{"compound": "MgTaPd6", "space_group": "P4/mmm", "method": "r²SCAN", "DOS within ~0.4 eV of EF [states/eV per atom]": 0.488}
{"compound": "Ta3WS6Te2", "space_group": "P1", "system": "selenium atom occupying a sulfur lattice site (next to 2 Ta and 1 W), 1/24 substitution", "method": "LDA", "DOS within ~0.4 eV of EF [states/eV per atom]": 0.547}